Simulation summary

When Co3Ni4Pd (P2/m, monoclinic) is calculated with GGA-PBEsol, the heat of formation is 0.0 eV per atom.
When Ni3Mo2Al (P4/mmm, tetragonal) is calculated with r²SCAN, the heat of formation is -0.2 eV per atom.
We ran HSE on YZn2Sn2 (P4/nmm, tetragonal) and found that its heat of formation is -0.2 eV per atom.
We ran PET-OMat-S (machine-learned potential) on MgCr5Se8 (F-43m, cubic) and found that its heat of formation is -0.6 eV per atom.
When Zr2TiWSi4 (Pm, monoclinic) is calculated with r²SCAN, the heat of formation is -0.6 eV per atom.
When MgErIr4 (F-43m, cubic) is calculated with r²SCAN, the heat of formation is -0.7 eV per atom.
We ran PET-MAD-S 1.6+D3(BJ) (machine-learned potential) on CaBi2S4 (R-3m, rhombohedral) and found that its heat of formation is -1.1 eV per atom.
We ran PET-MAD-S 1.6 (machine-learned potential) on BeSnGe2As4 (I-42m, tetragonal) and found that its heat of formation is 0.0 eV per atom.
When Ga2Al2N3As (Cm) is calculated with DFT-LDA (remark: doubtful: it includes the strain energy of another functional's geometry), the heat of formation is -0.7 eV per atom.
When SnZnHf2O6 (R3, rhombohedral) is calculated with DFT-LDA (remark: doubtful: it includes the strain energy of another functional's geometry), the heat of formation is -2.8 eV per atom.
We ran GGA-PBEsol on LaAg2O4 (I41/a, tetragonal) and found that its heat of formation is -1.4 eV per atom.
When Sr2PdH4 (I4/mmm, tetragonal) is calculated with GGA-PBEsol, the heat of formation is -0.6 eV per atom.
When RbLiIrCl6 (P312, trigonal) is calculated with DFT-LDA (remark: doubtful: it includes the strain energy of another functional's geometry), the heat of formation is -1.4 eV per atom.
We ran DFT-LDA on V6MoFe (P4/mmm) (remark: doubtful: it includes the strain energy of another functional's geometry) and found that its heat of formation is -0.1 eV per atom.
We ran HSE on BeMnSe2 (I-42d) (remark: doubtful: it includes the strain energy of another functional's geometry) and found that its heat of formation is -1.0 eV per atom.
When Al6N3As2Sb (Cm, monoclinic) is calculated with optB88-vdW (remark: doubtful: it includes the strain energy of another functional's geometry), the heat of formation is -0.8 eV per atom.